DFT results

- orthorhombic Gd2CuO4 [Cmce], point defect V_Gd[0], relative to the pure elements, supercell of 28 atoms: PET-OMat-S (machine-learned potential) energy of formation 12.0 eV
- tetragonal CrPd9Au2 [P4/mmm], point defect Au_Pd[0] (site 2 of 4), relative to the pure elements, supercell of 24 atoms: SevenNet-l3i5 (machine-learned potential) (remark: not the ground state) energy of formation -0.2 eV
- trigonal Mo2Zn9Al3 [P-3m1], point defect Al_Zn[0] (next to 2 Al, 2 Mo and 6 Zn), relative to the pure elements, supercell of 42 atoms: r2SCAN+D3(BJ) (remark: doubtful: it includes the strain energy of another functional's geometry) energy of formation -0.1 eV
- CdHgZn2Te4 [Amm2], neutral Cu interstitial, 32-atom cell, from the pure elements: r2SCAN-L (remark: doubtful: it includes the strain energy of another functional's geometry) energy of formation 1.9 eV
- trigonal TaSn4Se10 [P-3m1], point defect V_Sn[0] (site 2 of 2), relative to the pure elements, supercell of 45 atoms: optB88-vdW (remark: doubtful: it includes the strain energy of another functional's geometry) energy of formation 2.3 eV
- Y3Pd8Cu [Cm], neutral Pd vacancy (site 2 of 4), 36-atom cell, from the pure elements: DFT-HSE06 (remark: doubtful: it includes the strain energy of another functional's geometry) energy of formation 1.5 eV
- monoclinic VW3Cr2B4 [C2], point defect Vac_W[0] (site 1 of 2), relative to the pure elements, supercell of 30 atoms: rev-vdW-DF2 (remark: doubtful: it includes the strain energy of another functional's geometry) energy of formation 2.9 eV
- Y3TiGa12 [P4/mmm], neutral Ga vacancy (site 2 of 5), 32-atom cell, from the pure elements: r2SCAN+D3(BJ) (remark: doubtful) energy of formation 0.5 eV
- V3W2Al [P4/mmm], neutral W-on-Al antisite, 24-atom cell, from the pure elements: optB86b-vdW (remark: doubtful: it includes the strain energy of another functional's geometry) energy of formation 0.6 eV
- tetragonal Zr4AgZn [P4/mmm], point defect Zn_Zr[0] (13-fold site), relative to the pure elements, supercell of 24 atoms: DFT-PBEsol energy of formation 0.0 eV
- monoclinic TaWMo2N4 [C2], point defect C_i[0], relative to the pure elements, supercell of 24 atoms: DFT-r2SCAN (remark: doubtful) energy of formation 3.4 eV
- Ti3AgCu4 [Pmm2], neutral Cu vacancy (next to 4 Cu and 8 Ti), 32-atom cell, from the pure elements: DFT-r2SCAN energy of formation 1.5 eV
- monoclinic Ga2AlN3 [Cc], point defect V_Ga[0] (site 1 of 2), relative to the pure elements, supercell of 36 atoms: AM05 (remark: doubtful: it includes the strain energy of another functional's geometry) energy of formation 7.7 eV
- orthorhombic La4Pt3Cu [Pmm2], point defect V_Pt[0] (site 1 of 3), relative to the pure elements, supercell of 32 atoms: DFT-PBEsol energy of formation 2.2 eV
- PtAu4Ag [Cmc21], neutral Ag-on-Au antisite (next to 3 Ag, 7 Au and 2 Pt), 36-atom cell, from the pure elements: rev-vdW-DF2 (remark: doubtful: it includes the strain energy of another functional's geometry) energy of formation -0.1 eV
- monoclinic Al6N4PSb [Cm], point defect V_Al[0] (site 1 of 6), relative to the pure elements, supercell of 24 atoms: r2SCAN+SOC (remark: doubtful: it includes the strain energy of another functional's geometry) energy of formation 2.4 eV
- MgTiRh4Zn2 [P4/mmm], neutral Rh-on-Mg antisite, 32-atom cell, from the pure elements: r2SCAN+SOC (remark: doubtful: it includes the strain energy of another functional's geometry) energy of formation 1.8 eV
- triclinic MgCd2ZnO4 [P1], point defect V_Mg[0], relative to the pure elements, supercell of 32 atoms: DFT (LDA) (remark: doubtful: it includes the strain energy of another functional's geometry) energy of formation 9.1 eV
- monoclinic La4BiAsSe2 [P2/m], point defect V_Se[0] (site 1 of 2), relative to the pure elements, supercell of 32 atoms: DFT-r2SCAN energy of formation 5.1 eV
- YNi4In [F-43m], neutral Ni vacancy, 24-atom cell, from the pure elements: r2SCAN+rVV10 energy of formation 1.6 eV
- monoclinic Y3Ir7B2 [C2/m], point defect V_Y[0] (20-fold site), relative to the pure elements, supercell of 36 atoms: PET-MAD-S 1.6 (machine-learned potential) energy of formation 4.4 eV
- Ti2GaGe3 [Amm2], neutral Ti vacancy (site 1 of 2), 54-atom cell, from the pure elements: r2SCAN+SOC (remark: doubtful: it includes the strain energy of another functional's geometry) energy of formation 2.9 eV
- In3Ga2Al3As8 [Cm], neutral Al-on-In antisite (site 2 of 3), 48-atom cell, from the pure elements: DFT (LDA) (remark: doubtful: it includes the strain energy of another functional's geometry) energy of formation -0.6 eV
- Hg2Zn2S3Se [Cm], neutral Se-on-Hg antisite (next to 4 S), 32-atom cell, from the pure elements: PET-MAD-S 1.6 (machine-learned potential) energy of formation 2.0 eV